rVV10 predicts that PtReSe2Te2 (P-3m1) has a cell volume per atom of 24.2 Å^3/atom. r²SCAN predicts that Ag2Y3La (P4/mmm) (+1.2% axial strain in the [110] direction) has a mean transverse strain ε_trans of -0.381 %. r²SCAN gives Y6As5S (C2/m) (+1% biaxial strain parallel to (001)) an electronic density of states near the Fermi level (within about 0.4 eV) of 0.165 states/eV per atom, an elastic strain energy of 2.291 meV/atom and a mean biaxial stress (tension positive) of 1.555 GPa. r²SCAN gives InF (Fm-3m) a harmonic mean of the directional hole effective masses of 0.265 m0.